Simulation summary

| compound | space group | case | functional | remark | result |
|---|---|---|---|---|---|
| amorphous HfO$_2$ with 6.7 OH per 100 Å² of surface | - | reaction RuCp2 → Ru(C5H5)* + C5H5* (RuCp2 = bis(cyclopentadienyl)ruthenium), lateral cell area: 1.19 nm² | HSE06-D3(BJ)//r2SCAN+rVV10 | r2SCAN+rVV10 missed its lab check on barriers; a higher saddle may lie on the way; a lower path may exist; crowded by its periodic images; one patch of a glass that a learned potential made; the saddle covers only part of the step; the saddle may be that of another motion | E$_a$ from the adsorbed state 2.80 eV; TS energy relative to separated reactants 1.55 eV |
| HI adsorbed on the Al/Sc-terminated Al$_3$Sc(111) surface | - | - | optB88-vdW//rev-vdW-DF2 | the same calculation in rev-vdW-DF2 missed its lab check on binding energies | ΔG$_{ads}$ (harmonic approximation, 200 °C, 10 Pa) 0.49 eV; ΔG$_{ads}$ (harmonic approximation, 300 °C, 10 Pa) 0.70 eV; ΔG$_{ads}$ (harmonic approximation, 400 °C, 10 Pa) 0.90 eV |
| first intermediate in the aqueous cleavage of the Zr-O bond of Zr(OH)3-OSi(OH)3 (a cluster model of a silicate of Zr) by HF | - | 3 further explicit waters, etchant at 1 mol/L, a path on which the metal first binds the new group; at this point: with the bond whole and a new group other than water on the metal | B3LYP-D4/C-PCM | - | zirconium–oxygen separation along the bond to the leaving group 2.041 Å; zirconium–fluorine distance in the new bond 2.011 Å; angle between the newly formed bond and the leaving-group bond 155 ° |
| rock-salt LaSe | - | r2SCAN-optimized geometry | HSE | without dispersion, so weakly bound layers or chains may lie too far apart | mean Fermi velocity v$_F$ 9.35 ×10⁵ m/s |
| amorphous In-Ga-Zn oxide (In:Ga:Zn = 2:1:2) | - | O atom (bonded to 1 In, 1 Ga and 2 Zn; 2.85 Å from the defect) at interstitial H (charge +1; as a hydroxyl; nearest metals Zn at 2.4 Å, In at 2.5 Å, Ga at 2.5 Å, Ga at 2.5 Å and Zn at 2.6 Å) | HSE06 on r2SCAN geometries | such values missed their lab check; a learned potential made the glass; the sign means little, as η is near 1 | ¹⁷O quadrupole coupling C_Q (eQV_zz/h) -2.78 MHz |
| Co(acac)3 adsorbed on Co/Si-terminated CoSi(100) | - | acac: acetylacetonate | optB88-vdW//rev-vdW-DF2 | the same calculation in rev-vdW-DF2 missed its lab check | chemisorption or physisorption energy (negative if bound) -2.31 eV; formation energy (reference phases: Co(s), CH$_4$(g), H$_2$O(g), H$_2$(g)) 13.00 eV |
| gaseous Ru(OAc)⁺ | - | triplet, cation of: (acetato)ruthenium | ωB97X-D3(BJ) | - | ZPVE 1.402 eV; ω$_{min}$ (harmonic) 48 cm^-1; ω$_{max}$ (harmonic) 3201 cm^-1 |
| the reactant complex of the gas-phase protolysis WCl5 + CH3CH(CH3)OH → W(CH3CH(CH3)O)Cl4 + HCl | - | doublet | ωB97X-D3(BJ) | - | entropy with respect to the infinitely separated reactants (298 K, 1 bar) -165.5 J/(mol K); net charge of the first reactant fragment from Hirshfeld population analysis -0.27 e; net unpaired spin population on the atoms from the first reactant 0.98 |
| amorphous indium gallium zinc oxide with an atomic ratio of In:Ga:Zn = 1:3:2 | - | O atom (bonded to 3 Ga and 1 Zn; 3.08 Å from the defect) at an O vacancy holding one H (charge +1; as H on metal; the missing O was bonded to 1 Ga and 3 Zn; nearest metals Ga at 1.7 Å, Zn at 2.1 Å, Zn at 2.1 Å, Zn at 2.3 Å and Ga at 3.0 Å) | r²SCAN | such values missed their lab check; a learned potential made the glass | ¹⁷O quadrupole coupling C_Q (eQV_zz/h) -2.99 MHz; quadrupolar asymmetry parameter η$_Q$ 0.46 |
| tetragonal ZrO$_2$ | - | K$_{\mathrm{Zr}}$ defect | r²SCAN | - | nearest-neighbor K-O distance (charge state -1) 2.41 Å; displacement of K from the lattice site in charge state -1 0.22 Å |
| gas-phase reaction CH3N(CH3)CHCH2 → CH3NCHCH2 + CH3 | - | - | optB88-vdW//PBE0-D3(BJ) | - | ΔH$_{rxn}$ at 298 K 274.0 kJ mol⁻¹ |
| Ga-doped SiGe (F-43m, 2.2×10²⁰ cm⁻³, 0.926% of Si sites substituted) | - | ordered alloy, neutral dopants in a periodic supercell, undoped r2SCAN lattice parameters, without SOC | LAK on r2SCAN geometries | not checked against measurements | rigid-band E$_V$ − E$_F$ of the undoped host at the same hole density 0.134 eV; rigid-band density of states at the Fermi level of the undoped host at the same hole concentration 2.5e+21 per eV per cm³ |
| Ru_2 cluster on β-Si$_3$N$_4$(10$\bar{1}$0) with 4.5 NH$_2$ and 4.5 NH groups per nm² | - | prior to any reaction with the substrate | rev-vdW-DF2 | the same calculation in r2SCAN+rVV10 missed its lab check; may include a change of the surface itself; a lower flat form between the capping groups may have been missed | energy of the heaped or upright form less the flat-lying form 0.05 eV |
| (101) face of alpha-cristobalite SiO$_2$ carrying 4.9 hydroxyls per square nanometre as single silanols | - | C atom (in C3H10HfNO2; bonded to 2 H, N and C) of the adsorbed product of the step O-Hf(NEtMe)2(OH)* + H2O → O-Hf(NEtMe)(OH)2* + HNEtMe (earlier: Hf(NEtMe)4 binds at O-H and loses NEtMe as HNEtMe, then H2O replaces the grafted group's NEtMe with OH, releasing HNEtMe), surface coverage 0.61 nm⁻² | PBEsol ΔSCF on r2SCAN+rVV10 geometries | its lab check passed, but had no case like this; the product may have lower forms | C 1s XPS peak position on a binding-energy scale zeroed at the adsorbate-free surface's vacuum level and calibrated with one measured line 291.23 eV |
| B–O bond cleavage in BF$_2$-OSi(OH)$_3$ (a borosilicate glass cluster model) by OH⁻ in aqueous solution | - | explicit solvation by 3 further H2O, 1 mol dm⁻³ etchant, by an associative mechanism | ωB97M-V/SMD//B3LYP-D4 | this method missed its lab check | G(reactant complex) − G(separated reactants) at 25 °C -24.1 kJ mol⁻¹; Gibbs free energy of the intermediate (adduct) relative to the separated reactants at 25 °C -114.9 kJ mol⁻¹; free energy of the product complex with respect to the isolated reactants at 25 °C -110.8 kJ mol⁻¹ |
| gaseous ZnH(NH2) | - | name: amidohydridozinc | ωB97X-D3(BJ) | - | Zn Hirshfeld charge 0.43 e; Hirshfeld charge on the terminal H atom bonded to the central Zn -0.16 e; Hirshfeld group charge q(NH2) of the amido ligand -0.27 e |
| bare Cu$_2$O(111) surface | - | reaction Cu* + SiF4(g) → [1 Si in Cu's place, with 3 F adsorbed]* + CuF(g) at a top Cu atom (originally bonded to 1 O), lateral cell area of 1.24 nm² | rev-vdW-DF2//r2SCAN+rVV10 | not checked against measurements; a state may be metastable; another spin state is close in energy; its electronic state is in doubt; the new atom lies far from the old one's site | reaction energy ΔE of the surface conversion 2.45 eV |
| polar dissociation of an isolated YI$_2$(OH) molecule to YI$_2$⁺ and OH⁻ by electron impact | - | - | CCSD(T)//ωB97X-D3(BJ) | not checked against measurements | E$_{th}$ (thermochemical, 0 K) 10.42 eV |
| Si-terminated TaSi$_2$(10$\bar{1}$2) with additional Si adatoms on top | - | simulation cell of 1.53 nm² in the surface plane | r2SCAN+rVV10//rev-vdW-DF2 | not checked against measurements | adsorbate formation energy averaged over the layer, 0.7 nm⁻², with chemical potentials set by SiH$_4$(g) and H$_2$(g) -0.26 eV; adsorbate formation energy averaged over the layer, 3.9 nm⁻², with chemical potentials set by SiH$_4$(g) and H$_2$(g) -0.36 eV; adsorbate formation energy averaged over the layer, 5.9 nm⁻², with chemical potentials set by SiH$_4$(g) and H$_2$(g) -0.29 eV; adsorbate formation energy averaged over the layer, 7.9 nm⁻², with chemical potentials set by SiH$_4$(g) and H$_2$(g) -0.23 eV; adsorbate formation energy averaged over the layer, 13.8 nm⁻², with chemical potentials set by SiH$_4$(g) and H$_2$(g) -0.05 eV |
| sapphire (Al$_2$O$_3$) | - | As$_{\mathrm{i}}$ defect | r2SCAN with HSE06 band edges | a lower state may be missing; the guest may have taken a host atom's site; such peaks were too low in GaN | free-to-bound emission peak (radiative hole capture, initial q = -3) 4.62 eV |
| isolated slab with 8 metal-atom layers built from bulk ferroelectric Pca21 Hf$_{0.5}$Zr$_{0.5}$O$_2$ in the (101) orientation | - | polar axis c, Hf and Zr in alternate planes, at -3% biaxial strain, bare, faces named by its polarization as cut | r2SCAN+rVV10 | not checked against measurements; the film left that phase as it relaxed, and what it became depends on the search; the k-mesh can miss a band edge | ionization energy I at the face with positive polarization charge 6.12 eV; ionization energy of the negative polar surface 6.30 eV; P+ surface electron affinity 2.67 eV; E$_{ea}$ (negatively polarised face) 2.86 eV; theoretical band gap E$_g$ (counting any surface states) 3.45 eV |
| gaseous SeH(tBu)⁻ | - | doublet, in loosely held pieces, anion of: (tert-butyl)hydridoselenium | ωB97X-D3(BJ) | the ion is at best metastable | Se Hirshfeld charge -0.78 e; Hirshfeld N$_α$ − N$_β$ for the Se atom 0.01 |
| hydrolysis of the Si–N bond in the silicon nitride cluster model Si(NHSiH$_3$)(NH$_2$)$_2$-NH$_2$ by water in aqueous solution | - | associative reaction in pure water with 3 more waters included explicitly | LC-ωPBE-D3(BJ)/SMD//B3LYP-D4 | this method missed its lab check | G(reactant complex) − G(separated reactants) at 25 °C 6.8 kJ mol⁻¹; ΔG$_{TS1}$ relative to the sum of the isolated reactants (Si–O bond making, T = 25 °C) 74.9 kJ mol⁻¹; free-energy difference at 25 °C (first intermediate, an adduct, minus separated reactants) -12.0 kJ mol⁻¹; Gibbs energy ΔG of transition state 2 (transfer of hydrogen) relative to the infinitely separated reactants at 25 °C 10.9 kJ mol⁻¹; ΔG(IM2) relative to isolated reactants (adduct, T = 25 °C) -5.0 kJ mol⁻¹; G(INT3, adduct) − G(separated reactants) at 25 °C -25.6 kJ mol⁻¹ |
| GaP | F$\bar{4}$3m | tensile loading in the [110] direction, uniaxial stress state | r²SCAN | this method missed its lab check | tensile σ$_{ideal}$ (first true-stress peak) 17.5 GPa; normalised ideal strength σ$_{id}$/E 0.117 |
| first transition state in the aqueous cleavage of the Si-O bond of Si(OH)3-OPO(OH)2 (a cluster model of phosphosilicate glass) by acid hydrolysis with H3O⁺ | - | 3 further explicit waters, etchant at 1 mol/L, associative path; at this point: Si-O forms | ωB97M-V/SMD//B3LYP-D4 | - | Wiberg bond order (WBO) of the silicon–oxygen bond to the leaving group 0.60; IAO-derived charge of the silicon center 1.92 e; leaving O atom charge (IAO) -0.97 e; Wiberg bond index of the forming Si–O bond 0.17 |
| initially bare Ru(0001), after adsorbing 4.0 F per nm² | - | 0.76 nm² cell | r2SCAN+rVV10 | this method missed its lab check on level shifts | work function Φ 5.64 eV; Φ(modified) − Φ(unmodified) 0.56 eV |
| cyclo[CH$_2$CH$_2$CH$_2$CH$_2$CH$_2$CH$_2$CH$_2$CH]* → cyclo[CH$_2$CH$_2$CH$_2$CH$_2$CH$_2$CH$_2$CHCH]* + H* on Rh(211) | - | - | harmonic transition-state theory on r2SCAN+rVV10//rev-vdW-DF2 | the same calculation in rev-vdW-DF2 missed its lab check on barriers; the slab's lower magnetic state isn't used | log10 of the rate constant of the forward reaction in s⁻¹ at 200 °C 13.0; log10 of the rate constant of the forward reaction in s⁻¹ at 300 °C 13.1; log10 of the rate constant of the forward reaction in s⁻¹ at 400 °C 13.1; 300 °C reverse rate constant per site at unit coverages, log10(k/s⁻¹) 5.9 |
| gas-phase dissociative electron attachment e⁻ + GaMe(OSiMe3) → GaMe + OSiMe3⁻ | - | - | B2GP-PLYP-D3(BJ)//ωB97X-D3(BJ) | not checked against measurements | E$_{th}$ (thermochemical, 0 K) 0.28 eV |
| AlCl3 on unpassivated InP(110) | - | coverage 0.68 × 10¹⁴ cm⁻², molecular state | RPA@PBEsol//r2SCAN+rVV10 | not checked against measurements; counts from the monomer, though the vapour can be largely dimers | E$_{slab}$+ads − E$_{slab}$ − E$_{ads}$,free -2.11 eV |
| amorphous Ga-Zn oxide (Ga:Zn = 1:2) | - | Zn atom (bonded to 4 O; 3.71 Å from the defect) at interstitial H (charge -1; as H on metal; nearest metals Zn at 1.7 Å, Zn at 1.7 Å, Zn at 2.6 Å, Ga at 2.6 Å and Zn at 3.4 Å) | LAK on r2SCAN geometries | such values missed their lab check; a learned potential made the glass; usually not the lowest form at this charge | electric quadrupole interaction constant C_Q(⁶⁷Zn) 22.0 MHz |
| H interstitial in amorphous In-Ga-Zn-O (In:Ga:Zn = 1:1:2) | - | E$_F$ = E$_{CBM}$, μ = ½E(H$_2$) | HSE | a learned potential made the glass; not checked against measurements | σ$_{Ef}$ at the most stable site, over samples, q = +1 0.15 eV; between-sample standard deviation of the formation energy at the energetically most favorable site for charge -1, with the -1 state restricted to the hydride 0.21 eV |
| 12.5% Si-substituted polar orthorhombic HfO$_2$ (Pca21) with layer-by-layer dopant filling of adjacent cation planes normal to a | - | at zero stress, Hf$_{28}$Si$_4$O$_{64}$ supercell without domain walls, tensor axes: 1 long axis, 3 along P (P = 0 in fluorite) | LDA | not checked against measurements | elastic stiffness C$_{11}$ 389 GPa; elastic stiffness C$_{22}$ 391 GPa; elastic stiffness C$_{33}$ 393 GPa; elastic stiffness C$_{23}$ 145 GPa; elastic stiffness C$_{13}$ 131 GPa; elastic stiffness C$_{12}$ 160 GPa |